Calculated properties

When the (10-10) surface of TaMo2N3 [P-31m] (12.9 Å film) is calculated with r²SCAN, the density of states within about 0.2 eV of the Fermi level is 0.429 states/eV per atom. We ran HSE12s on the (11-20) surface of Fe5Co [P-3m1] (4.0 Å film) and found that its density of states within about 0.2 eV of the Fermi level is 0.254 states/eV per atom, its spin polarisation near the Fermi level is 2.20 % and its largest spin moment on one atom is 3.289 μB. We ran HSEsol on a (010)-oriented orthorhombic Ti3Ru3Ni2Al2 surface [Amm2] (thickness t = 8.3 Å) and found that its density of states within about 0.2 eV of the Fermi level is 0.480 states/eV per atom. We ran r²SCAN on tetragonal Mg4RhNi [P4/mmm] (remark: doubtful) and found that its density of states within about 0.2 eV of the Fermi level is 0.374 states/eV per atom. We ran LDA on a (10-10)-oriented hexagonal Hf6GaBi2 surface [P-62m] (thickness t = 19.7 Å) and found that its density of states within about 0.2 eV of the Fermi level is 0.737 states/eV per atom. We ran mTASK on a slab cut parallel to the (11-20) plane of Ti2InN (thickness t ≈ 9 Å (ordered-cell indices)) and found that its density of states within about 0.2 eV of the Fermi level is 0.463 states/eV per atom. We ran SCAN+rVV10 on IrNi [R-3m] and found that its density of states within about 0.2 eV of the Fermi level is 1.252 states/eV per atom and its mean Fermi velocity is 4.053 10⁵ m/s. When the (100) surface of NiTi [P21/m] (8.4 Å film) is calculated with MGGAC, the density of states within about 0.2 eV of the Fermi level is 0.798 states/eV per atom. When the (100) surface of CaNiAsN [P4/nmm] (7.3 Å film) is calculated with BEEF-vdW, the density of states within about 0.2 eV of the Fermi level is 0.519 states/eV per atom. We ran BLYP on a (010)-oriented orthorhombic Fe4Co4PtNi surface [Amm2] (thickness t = 3.6 Å) and found that its density of states within about 0.2 eV of the Fermi level is 1.341 states/eV per atom, its spin polarisation near the Fermi level is -71.82 % and its largest spin moment on one atom is 2.933 μB. When the (110) surface of Cu3AsSe4 [Pmn21] (10.1 Å film) is calculated with LDA, the density of states within about 0.2 eV of the Fermi level is 0.590 states/eV per atom. We ran vdW-DF-cx on a (100)-oriented tetragonal LaIrRhAs2 surface [P4/nmm] (thickness t = 8.6 Å) and found that its density of states within about 0.2 eV of the Fermi level is 0.543 states/eV per atom. We ran HSE06 on tetragonal InSn [I41/amd] (remark: doubtful) and found that its density of states within about 0.2 eV of the Fermi level is 0.423 states/eV per atom. When tetragonal Ba3Sr4 [I4/mmm] is calculated with HSE06, the density of states within about 0.2 eV of the Fermi level is 1.195 states/eV per atom. When a (100) film of Ru4Ir4Co (about 8 Å thick (on the ordered crystal's own axes), with Rh for the outermost Ir) is calculated with LDA, the density of states within about 0.2 eV of the Fermi level is 1.355 states/eV per atom, the spin polarisation near the Fermi level is -3.35 % and the largest spin moment on one atom is 0.391 μB. We ran r²SCAN on a (110)-oriented tetragonal TaNb4Mn5 surface [P4/mmm] (thickness t = 8.6 Å) and found that its density of states within about 0.2 eV of the Fermi level is 0.551 states/eV per atom, its spin polarisation near the Fermi level is -26.57 % and its largest spin moment on one atom is 3.139 μB. When a (110)-oriented tetragonal Ta2Ni3 surface [P4/nmm] (thickness t = 4.4 Å) is calculated with optPBE-vdW, the density of states within about 0.2 eV of the Fermi level is 0.711 states/eV per atom. We ran LDA on hexagonal RuIr3 [P63/mmc] and found that its density of states within about 0.2 eV of the Fermi level is 1.091 states/eV per atom. When a (110)-oriented cubic MgHfIr2 surface [Fm-3m] (thickness t = 11.2 Å) is calculated with r²SCAN (remark: doubtful), the density of states within about 0.2 eV of the Fermi level is 0.476 states/eV per atom. We ran HSE06 on Mg2Ga [R32] and found that its density of states within about 0.2 eV of the Fermi level is 0.311 states/eV per atom. We ran r²SCAN on a (0001)-oriented rhombohedral Ta4Nb3 surface [R-3m] (thickness t = 19.8 Å) and found that its density of states within about 0.2 eV of the Fermi level is 1.233 states/eV per atom. We ran vdW-DF3-opt2 on the (001) surface of YScIr [Pnma] (12.8 Å film) and found that its density of states within about 0.2 eV of the Fermi level is 0.974 states/eV per atom. We ran PBEsol on a (010)-oriented monoclinic PtNi3 surface [C2/m] (thickness t = 7.8 Å) and found that its density of states within about 0.2 eV of the Fermi level is 1.661 states/eV per atom, its spin polarisation near the Fermi level is -78.02 % and its largest spin moment on one atom is 0.861 μB. We ran r2SCAN+SOC on a (100)-oriented tetragonal AuCu2SiS4 surface [I-42m] (thickness t = 8.0 Å) and found that its density of states within about 0.2 eV of the Fermi level is 0.580 states/eV per atom.